Simulation summary

Compound & Symmetry & Case & Method & Remark & Result \\
\hline
interfacial O vacancy in the SiO$_2$/Si(001) model 2 & - & 0.3 Å into the amorphous SiO2 from interface 1, total charge 0, reaction: Si-Si + H2O → Si-OH + H-Si & HSE06 hybrid DFT & one path at one site in one model; the bonds that change differ from those named; not checked against measurements & initial-state energy, E$_{IS}$, with the lone neutral site and H$_2$O in the gas phase as the energy zero -0.33 eV; E$_{TS}$ relative to neutral site + H$_2$O(g) -0.11 eV; FS energy referenced to the separated reactants, neutral site and gas-phase H$_2$O -1.99 eV \\
reaction Mo(CH3C(CH2)(CH3)N)((CH3)3CN)* → Mo((CH3)3CN)* + CH3C(CH2)(CH3)N* on Si-terminated hexagonal MoSi2(10-11) & - & - & rev-vdW-DF2 & this method missed its lab check; the saddle has no imaginary mode on a rigid slab & activation energy (E$_a$) relative to the adsorbed reactant state 1.21 eV \\
clean Ru(0001) surface & - & O atom (in CHO2; bonded to H and C) of reacted HCOOH (split into CHO2 (on Ru) and H (on Ru)), areal coverage of 0.99 per square nanometer & r²SCAN ΔSCF on r²SCAN+rVV10 geometries & not checked against measurements; other products may be lower & XPS chemical shift of O 1s vs. O bonded to H and C in the free HCOOH molecule, corrected by adding the adsorbate-free surface's work function -2.49 eV; initial-state part of the O 1s shift (relative to O bonded to H and C in gaseous HCOOH, after adding the adsorbate-free surface's work function) 0.53 eV; final-state (screening) part of the O 1s shift (relative to O bonded to H and C in gaseous HCOOH, after adding the adsorbate-free surface's work function) -3.02 eV \\
amorphous TiO2 with 4.1 OH per nm² & - & reaction O-H* + MoCl5 → O-MoCl4* + HCl at a full inhibitor layer of bis(dimethylamino)dimethylsilane (bound by SiMe2(NMe2)2 + H* → SiC4H12N* + C2H7N; 2.0 per nm²), 1.46 nm² cell & rev-vdW-DF2//r²SCAN+rVV10 & not checked against measurements; one patch of a glass that a learned potential made & TS energy relative to separated reactants -0.06 eV; inhibitor-induced shift in transition-state energy (inhibited minus uninhibited surface, each at its best site) 0.65 eV; ΔE$_{rxn}$ (separated reactants → adsorbed products) -0.68 eV; reaction energy including product desorption, relative to the separated reactants -0.39 eV \\
5-layer stack of BN in Ab Ca Ab Ba Ac stacking & - & sites labeled bottom to top, uppercase for anions and lowercase for cations & rev-vdW-DF2 & not checked against measurements & perpendicular separation of neighbouring atomic planes across the gap between layers 1 and 2 from the bottom 3.269 Å; perpendicular separation of neighbouring atomic planes across the gap between layers 2 and 3 from the bottom 3.259 Å; perpendicular separation of neighbouring atomic planes across the gap between layers 3 and 4 from the bottom 3.275 Å; perpendicular separation of neighbouring atomic planes across the gap between layers 4 and 5 from the bottom 3.269 Å \\
Si (silicon) & Fd$\bar{3}$m, cubic & interstitial O at the Frank partial of interstitial type, Burgers vector 1/3⟨111⟩, line along ⟨110⟩, fault plane (111), core structure: 5/7 ring, with every atom fourfold, one defect per 15.4 Å of line & HSE06 on r²SCAN geometries & the same calculation in r2SCAN missed its lab check & defect–dislocation interaction energy, attraction counted as positive, Fermi energy 0.19 eV above the valence band edge 1.40 eV; defect–dislocation interaction energy, attraction counted as positive, Fermi energy 0.8 eV above the valence band edge 1.40 eV \\
am-InGaZnO$_4$ & - & O atom (neighbours Ga at 1.89 Å (which has 4 O), Zn at 2.11 Å (5 O), In at 2.15 Å (5 O), In at 2.54 Å (6 O); 2.41 Å from the defect) at interstitial H (charge -1; as H on metal; nearest metals Zn at 1.8 Å, Ga at 1.8 Å, In at 2.1 Å, In at 2.7 Å and Zn at 3.1 Å) & r2SCAN meta-GGA & not checked against measurements; a learned potential made the glass; usually not the lowest form at this charge; without the cell's charged background, about 0.2 eV higher per unit of positive charge; with the core hole its sign may differ & O 1s XPS binding energy shift (initial-state approximation) referenced to the mean of all O sites in the defect-free film -0.52 eV; defect-induced initial-state shift in the O 1s binding energy of the same atom -0.27 eV \\
the gas-phase ion-pair formation e⁻ + CF3I → CF2I⁺ + F⁻ + e⁻ & - & - & ωB97M-V//ωB97X-D3(BJ) & not checked against measurements & minimum energy thermochemically required for the reaction at 0 K 9.86 eV \\